- gas-phase electron-impact dissociative ionization e + PFCl2 → PCl2⁺ + F + 2e: B2GP-PLYP-D3(BJ)//ωB97X-D3(BJ) (remark: not checked against measurements) thermochemical threshold energy at 0 K 13.51 eV
- gas-phase dissociative ionization e⁻ + Si(vinyl)3 → Si(vinyl)2⁺ + C2H3 + 2 e⁻: r²SCAN-D4//ωB97X-D3(BJ) (remark: not checked against measurements) thermochemical threshold energy at 0 K 10.56 eV
- H–Sn pair (neutral atoms, isolated), most stable electronic state found: scalar-relativistic r²SCAN highest occupied orbital energy (0.25 Å apart) -5.64 eV, highest occupied orbital energy (0.3 Å apart) -5.58 eV, highest occupied orbital energy (0.35 Å apart) -5.55 eV, highest occupied orbital energy (0.4 Å apart) -5.54 eV, highest occupied orbital energy (0.45 Å apart) -5.53 eV, highest occupied orbital energy (0.5 Å apart) -5.51 eV
- Si0.5Ge0.5(100)(2×1) with two H per dimer (one on each atom), etch step (*Ge)(*GeH)(*Si)SiF + HF(g) + H2O(g) → (*Ge)(*GeH)SiF2 + *SiH + H2O(g) (HF breaking the Si-Si back bond, with H2O as the proton's relay), target Si bound before the step to F at 1.61 Å, another Si at 2.36 Å and two Ge neighbours at 2.40 and 2.46 Å, 2.36 Å bond severed, in-plane cell area 1.22 nm²: RPBE//r²SCAN+rVV10 (remark: not checked against measurements; one random arrangement of the alloy) co-adsorption energy of both molecules before reaction (negative if bound) -0.33 eV, reaction energy (from the separated reactants to the separated products) -0.49 eV, reaction energy (from the separated reactants to the adsorbed products, before desorption) -0.38 eV, desorption energy of the gaseous product -0.11 eV